The removal of one surface atom as SiF2(g) on Si(111), with one Cl on each top Si atom, after replacing 2.6 Cl per nm² by F (1.15 nm² cell) was studied in rev-vdW-DF2//r2SCAN+rVV10 (remark: not checked against measurements; an upper bound), where its E_removal (easiest site found, any ligands from the surface) equals 4.84 eV. The removal of one surface atom as SiF3(g) on initially bare Si0.5Ge0.5(100), with buckled dimers (p(2×2)), after adsorbing 9.8 F per nm² (1.23 nm² surface cell) was studied in rev-vdW-DF2//r2SCAN+rVV10 (remark: not checked against measurements; a rebuilt layer, which a real surface needn't reach; an upper bound; one random arrangement of the alloy), where its E_removal (easiest site found, any ligands from the surface) equals 2.70 eV. The removal of one surface atom as CuF2(g) on clean Cu(111) surface after uptake of 18.2 F atoms/nm² (0.66 nm² surface cell) was studied in rev-vdW-DF2//r2SCAN+rVV10 (remark: not checked against measurements; a rebuilt layer, which a real surface needn't reach; an upper bound), where its E_removal (easiest site found, any ligands from the surface) equals 2.62 eV.